Computed values

Compound  System  Method  Remark  Result
aniline adsorbed on β-Si3N4(0001) with 6.0 Cl and 6.0 NH per nm²  adsorbed without dissociation, 0.67/nm²  HSE06-D3//r²SCAN+rVV10  not checked against measurements  adsorbate binding energy E$_b$ (more negative = stronger binding) -0.46 eV
MeOH adsorbed on chlorinated α-Al2O3(0001), with 5.1 terminal Cl and 5.1 bridging OH per nm²  adsorbed without dissociation, 0.73/nm²  r²SCAN+rVV10  not checked against measurements  adsorbate binding energy E$_b$ (more negative = stronger binding) -1.01 eV
atomic F adsorbed on Si-terminated tetragonal WSi2(112) precovered with 9.6 F per nm²  1.24 nm² cell  RPBE//rev-vdW-DF2  the same calculation in rev-vdW-DF2 missed its lab check on clean surfaces; the surface itself rearranges; may include a further rebuilding of the surface  adsorption energy ΔE$_{ads}$ (exothermic negative) -4.28 eV; change in E$_{ads}$ with respect to the pristine surface (positive = less strongly bound) 0.98 eV
adsorbed AsH$_3$ on a hydroxylated monoclinic HfO$_2$($\bar{1}$11) slab with 2.3 terminal OH, 2.3 bridging OH and 2.3 H$_2$O per square nanometre  adsorbed without dissociation, 0.76/nm²  r²SCAN+rVV10  not checked against measurements  adsorbate binding energy E$_b$ (more negative = stronger binding) -0.55 eV
SiH$_3$Cl coadsorbed with a pre-existing Cp adlayer (1.9 per nm²) on Co/Si-terminated CoSi(100)  periodic surface cell of 1.56 square nanometres  optB88-vdW//rev-vdW-DF2  the same calculation in rev-vdW-DF2 missed its lab check on clean surfaces; it may split as it lands  adsorption energy ΔE$_{ads}$ (exothermic negative) -1.63 eV
Rh(CH2CHCH2)(CO)2 adsorbed on Rh(111) precovered with 2.0 CH2CHCH2 per nm²  1.01 nm² cell  optB88-vdW//rev-vdW-DF2  the same calculation in rev-vdW-DF2 missed its lab check on clean surfaces  adsorption energy ΔE$_{ads}$ (exothermic negative) -3.24 eV; change in E$_{ads}$ with respect to the pristine surface (positive = less strongly bound) 0.01 eV
MoH2(EtCp)2 adsorbed on Mo(110) precovered with 9.1 NH per nm²  periodic surface cell of 1.75 square nanometres  rev-vdW-DF2  this method missed its lab check on clean surfaces; the layer rearranges into a higher form than its reference, and a lower one may exist; an adsorbate's ring lies on the surface, and has nearly left its metal; the layer has a lower arrangement that the search missed  adsorption energy ΔE$_{ads}$ (exothermic negative) -2.41 eV
trisilylamine adsorbed on bare bixbyite Y2O3(111)  adsorbed without dissociation, 0.52/nm²  HSE06-D3//r²SCAN+rVV10  not checked against measurements; at best metastable, as a reacted form is lower in r2SCAN+rVV10  adsorbate binding energy E$_b$ (more negative = stronger binding) -2.43 eV